AgCo3La2Si4 in No. 21 by r2SCAN -> density of electronic states g(E) within roughly 0.4 eV on either side of the Fermi level 0.505 states/eV per atom, spin polarization around the Fermi energy -6.52 %, largest normal-mode wavenumber at the simulation cell's Brillouin-zone center 361.1 cm⁻¹, max. atomic spin moment m_s 1.349 μ_B